We ran DFT-r2SCAN on LaAu2Zn3 (P6/mmm) and found that its Zn 3d electron count per atom (filled states) is 10 and its zinc 3d band centre (filled states only, Fermi level at zero) is -7.51 eV.
When Na4AlV3O8 (C2/m) is calculated with r²SCAN+U shifted to the HSE06 gap, the E_onset (direct absorption, α = 1/μm) is 2.88 eV, the calculated blueshift of the absorption onset from the bandgap is 0.24 eV, the E_onset (direct absorption, α = 10/μm) is 2.92 eV, the α at 589 nm (direct transitions only) is 0.00 per μm and the ideal PCE at 0.5 μm absorber thickness (direct transitions only) is 5.2 %.
We ran DFT-r2SCAN on CeGd3S6 (P21/m) and found that its ΔE_f is -2.38 eV/atom.
We ran DFT-r2SCAN on ZrNi4Al2 (P21/m) and found that its volume per atom is 13.1 Å³ per atom.
We ran r²SCAN+rVV10 on Sr2Ca2Sb2O (I4/mmm) and found that its Sb 5s electron count per atom (filled states) is 1.8, its mean energy of the filled antimony 5s states measured from the valence band edge is -8.22 eV, its Sb 5p electron count per atom (filled states) is 5.0, its mean energy of the filled antimony 5p states measured from the valence band edge is -1.30 eV, its O 2p electron count per atom (filled states) is 5.4 and its mean energy of the filled oxygen 2p states measured from the valence band edge is -3.45 eV.
We ran DFT-HSE06 on Rb2AcPuO6 (Fm-3m) and found that its calculated energy gap is 3.18 eV.
When Li2Sr3Zn2P4 (P-3m1) is calculated with r²SCAN shifted to the HSE06 gap, the calculated blueshift of the absorption onset from the bandgap is 1.01 eV, the E_onset (direct absorption, α = 10/μm) is 2.70 eV, the α at 589 nm (direct transitions only) is 0.60 per μm and the ideal PCE at 0.5 μm absorber thickness (direct transitions only) is 13.9 %.
We ran r²SCAN+rVV10 on RbLuMgS3 (Cmcm) and found that its average atomic basin volume of rubidium from Bader analysis is 28.2 Å3, its average atomic basin volume of lutetium from Bader analysis is 13.9 Å3, its average atomic basin volume of magnesium from Bader analysis is 5.8 Å3 and its average atomic basin volume of sulfur from Bader analysis is 35.1 Å3.
When Y2IrCu3Ga4 (P-4m2) is calculated with DFT-r2SCAN, the Drude plasma energy ħΩ_p is 4.44 eV, the r.m.s. Fermi speed is 5.17 ×10⁵ m/s, the resistivity–mean free path product (ρλ) is 13.6 ×10⁻¹⁶ Ω m², the minimum plasma energy ħω_p is 2.75 eV, the maximum plasma frequency is 5.08 eV and the resistivity–mean free path product along the best axis is 10.5 ×10⁻¹⁶ Ω m².
When Ac2CuAlO6 (P4/mmm) is calculated with DFT-r2SCAN, the largest on-site spin moment (sphere-integrated) is 0.78 Bohr magnetons.
We ran DFT-HSE06 on C16H12N2O8Zn (Fdd2) and found that its calculated energy gap is 4.18 eV.
When Ba3AlSe4Cl (Pnma) is calculated with r²SCAN+rVV10, the conduction-band density-of-states effective mass is 0.86 m_e, the N_C (300 K) is 2e+19 per cm³, the CB1–CB2 separation is 0.11 eV, the m_h is 1.3 m_e, the effective hole mass for density of states calculations is 3.2 m_e and the effective DOS N_v (T = 300 K) is 1.4e+20 per cm³.